DFT results

## polar o-HfO2 with 6.25% of the cations replaced by Y and 1.56% of the O sites left vacant as compensation, (111)-oriented film at 0% epitaxial strain, biaxial, one Hf30Y2O63 special quasirandom structure, uniform switching through the t-phase
r2SCAN+rVV10 results
mean travel of the anions relative to the cations: 0.535 Å
effective charge of an anion over its travel: -1.95 e

## w-Al0.67Sc0.33N with 2.08% As on the anion sublattice, 0 GPa, one Al32Sc16N47As quasirandom supercell, spatially uniform +P to −P switching through P6_3/mmc
r2SCAN+rVV10 results
mean travel of the anions relative to the cations: 1.036 Å
effective charge of an anion over its travel: -3.01 e

## polar o-Hf0.5Zr0.5O2 with 6.25% of the cations replaced by Tm and 1.56% of the O sites left vacant as compensation, fully relaxed, one Hf15Zr15Tm2O63 SQS, uniform shift-across (SA) switching path through Pbcm, O passing through the cation planes
r2SCAN+rVV10 results
mean travel of the anions relative to the cations: 0.704 Å
effective charge of an anion over its travel: -2.02 e

## wurtzite ZnO with Na on 4.17% of the cation sites and Y on 4.17% of the cation sites, stress-free, one quasi-random Zn44Na2Y2O48 cell, uniform polarization reversal through the layered hexagonal structure
r2SCAN+rVV10 results
mean travel of the anions relative to the cations: 1.199 Å
effective charge of an anion over its travel: -2.00 e

## ZrO2 (polar orthorhombic, No. 29) doped with Al and Ta on 6.25% and 6.25% of the cation sites respectively, biaxially strained (-2%) (001) film, single Zr28Al2Ta2O64 SQS, coherent polarization reversal, O-crossing path through Pbcm (cation planes traversed)
r2SCAN+rVV10 results
mean travel of the anions relative to the cations: 0.724 Å
effective charge of an anion over its travel: -1.96 e

## ZrO2 (polar orthorhombic, No. 29) doped with Ca and Nb on 3.12% and 6.25% of the cation sites respectively, stress-free, single Zr29Nb2CaO64 special quasirandom structure, collective polarization reversal through the nonpolar tetragonal intermediate
r2SCAN+rVV10 results
mean travel of the anions relative to the cations: 0.576 Å
effective charge of an anion over its travel: -1.98 e

## ZrO2 (polar orthorhombic, No. 29) doped with Sr and Mo on 3.12% and 3.12% of the cation sites respectively, stress-free, single Zr30SrMoO64 special quasirandom structure, collective polarization reversal through the nonpolar tetragonal intermediate
r2SCAN+rVV10 results
mean travel of the anions relative to the cations: 0.564 Å
effective charge of an anion over its travel: -1.97 e

## HfO2 (polar orthorhombic, No. 29) doped with Mg and W on 3.12% and 3.12% of the cation sites respectively, fully relaxed at zero stress, one Hf30MgWO64 special quasirandom structure, uniform switching path that exchanges the polar and spacer layers
r2SCAN+rVV10 results
mean travel of the anions relative to the cations: 0.562 Å
effective charge of an anion over its travel: -1.96 e

## polar o-HfO2 with 6.25% of the cations replaced by In and 1.56% of the O sites left vacant as compensation, (111) film with εxx = εyy = 0% in the film plane, one Hf30In2O63 SQS supercell, homogeneous reversal, former spacer layers carrying the polarization afterwards and former polar layers acting as spacers
r2SCAN+rVV10 results
mean travel of the anions relative to the cations: 0.546 Å
effective charge of an anion over its travel: -1.94 e

## wurtzite ZnO with Ca on 25% of the cation sites, (0001) film at +2% biaxial strain, one quasi-random Zn36Ca12O48 cell, uniform polarization reversal through the layered hexagonal structure
r2SCAN+rVV10 results
mean travel of the anions relative to the cations: 0.908 Å
effective charge of an anion over its travel: -2.10 e

## wurtzite ZnO alloyed with Cd at 25% of the cation sites, (0001) epitaxial film, biaxial strain of +2%, alloy modelled by one Zn36Cd12O48 SQS, spatially uniform P reversal passing through hexagonal BN-like layers
r2SCAN+rVV10 results
mean travel of the anions relative to the cations: 1.077 Å
effective charge of an anion over its travel: -2.06 e

## wurtzite GaN with 25% Zn and 25% Sn on the cation sublattice, 0 GPa, one Ga24Zn12Sn12N48 quasirandom supercell, spatially uniform +P to −P switching through P6_3/mmc
r2SCAN+rVV10 results
mean travel of the anions relative to the cations: 1.308 Å
effective charge of an anion over its travel: -2.97 e

## polar o-HfO2 with 6.25% of the cations replaced by Mg and 3.12% of the O sites left vacant as compensation, (111)-oriented film at 0% epitaxial strain, biaxial, one Hf30Mg2O62 special quasirandom structure, uniform switching through the t-phase
r2SCAN+rVV10 results
remark: the tetragonal structure is distorted
mean travel of the anions relative to the cations: 0.505 Å
effective charge of an anion over its travel: -1.96 e

## polar o-HfO2 with 3.12% of the cations replaced by Be and 1.56% of the O sites left vacant as compensation, biaxially strained (0%) (001) film, single Hf31BeO63 SQS, coherent polarization reversal, O-crossing path through Pbcm (cation planes traversed)
r2SCAN+rVV10 results
mean travel of the anions relative to the cations: 0.725 Å
effective charge of an anion over its travel: -2.04 e

## polar orthorhombic (Pca21) ZrO2 with Zn on 3.12% of the cation sites and compensating vacancies on 1.56% of the O sites, (001) film at -2% biaxial strain, one quasi-random Zr31ZnO63 cell, uniform polarization reversal through the tetragonal structure
r2SCAN+rVV10 results
mean travel of the anions relative to the cations: 0.572 Å
effective charge of an anion over its travel: -2.04 e

## wurtzite AlN with Mg on 16.7% of the cation sites and Zr on 16.7% of the cation sites, (0001) film at +2% biaxial strain, one quasi-random Al32Mg8Zr8N48 cell, uniform polarization reversal through the layered hexagonal structure
r2SCAN+rVV10 results
mean travel of the anions relative to the cations: 0.971 Å
effective charge of an anion over its travel: -3.05 e